First-principles data

## Zn$_{4}$Pt$_{4}$La$_{3}$ (Immm), r2SCAN structure, axes a < b < c
DFT-HSE06 results
product of bulk resistivity and electron mean free path for current along a, with constant mean free path: 13.6 ×10⁻¹⁶ Ω m²
(ρ₀λ)_b, constant mean free path: 18.7 ×10⁻¹⁶ Ω m²
ρ₀λ product along c (constant mean free path approximation): 26.8 ×10⁻¹⁶ Ω m²
resistivity times electron mean free path (same λ for all states, from the directional mean of the conductivity): 18.3 ×10⁻¹⁶ Ω m²

## amorphous InGaZnO4, O atom (bonded to 1 In and 2 Ga; 3.97 Å from the defect) at interstitial H (charge +1; as a hydroxyl; nearest metals Ga at 2.4 Å, In at 2.5 Å, In at 2.7 Å, In at 2.9 Å and In at 3.0 Å)
DFT-r2SCAN results
remark: such values missed their lab check; a learned potential made the glass
¹⁷O QCC (C_Q): 3.65 MHz
asymmetry parameter of the nuclear quadrupole interaction: 0.50

## Si-doped m-ZrO$_{2}$ (P21/c, 12.5% of cation sites) with layer-by-layer dopant filling of adjacent cation planes normal to the polar phase's c axis, stress-free, Zr28Si4O64 cell
DFT-PBEsol results
remark: not checked against measurements; the monoclinic phase is strongly distorted
pseudocubic short-axis length: 5.029 angstrom
middle pseudocubic lattice parameter: 5.129 angstrom
length of the longest pseudocubic cell edge: 5.357 angstrom

## gas-phase ion-pair formation e⁻ + HN3 → N2H⁻ (as loosely held pieces) + N⁺ + e⁻, parent molecule: hydrazoic acid
PBE0-D3(BJ)//ωB97X-D3(BJ) results
remark: not checked against measurements
thermochemical threshold at 0 K: 18.54 eV

## gas-phase dissociation Sr(C5Me5)2⁺ → Sr(C5Me5) + C5Me5⁺
ωB97M-V//ωB97X-D3(BJ) results
remark: not checked against measurements
0 K dissociation energy: 3.92 eV

## gaseous SnMe2, name: dimethyltin
ωB97M-V//ωB97X-D3(BJ) results
tin 5p content of the orbital containing the added electron in the relaxed negative ion: 96 %
rms radius of the added electron's orbital at the anion equilibrium geometry: 2.2 angstrom

## production of NH$_{2}$⁻ plus LaH$_{2}$ by dissociative attachment of a free electron to vapor-phase LaH$_{2}$(NH$_{2}$)
ωB97M-V//ωB97X-D3(BJ) results
remark: not checked against measurements
thermochemical threshold at 0 K: 3.60 eV

## GaAuLi$_{2}$ (F$\bar{4}$3m), r2SCAN structure
r²SCAN + Boltzmann transport with a constant relaxation time results
remark: this method missed its lab check on Hall coefficients for a constant mean free path
low-field Hall coefficient R$_{0}$ at T = 295 K: 1.07 ×10⁻¹⁰ m³/C

## bare Mo(110), reaction SiMe3* → SiMe2* + Me* (further dissociation; following SiMe3(NMe2) → SiMe3* + NMe2*; the grafted Si is bonded to three Mo of the surface), 1.12 nm² cell
transition-state theory on rev-vdW-DF2//r²SCAN+rVV10 results
remark: not checked against measurements
lg(k/s⁻¹) at 100 °C: 6.5
lg(k/s⁻¹) at 200 °C: 7.8
lg(k/s⁻¹) at 300 °C: 8.6
lg(k/s⁻¹) at 400 °C: 9.2

## bare (0001) surface of α-Al$_{2}$O$_{3}$, ligand transfer O* + SiF4 → O-SiF3* + F*, which hands F to a top Al atom (originally bonded to 3 O), 1.37 nm² cell
transition-state theory on r²SCAN+rVV10 results
remark: not checked against measurements; the saddle may be that of another motion
log10 of the rate constant (s⁻¹) from the adsorbed state at 150 °C: 7.7
log10 of the rate constant (s⁻¹) from the adsorbed state at 250 °C: 8.7
log10 of the rate constant (s⁻¹) from the adsorbed state at 350 °C: 9.4

## beta-trisilicon tetranitride, N$_{\mathrm{Si}}$, in its lowest form at each charge
DD-r²SCAN results
remark: not checked against measurements
relaxation volume of the defect with charge 0: -5.7 Å³

## gas-phase dissociation SiH(NMe2)3⁺ → SiH(NMe2)2⁺ + NMe2
ωB97M-V//ωB97X-D3(BJ) results
remark: not checked against measurements
0 K dissociation energy: 2.10 eV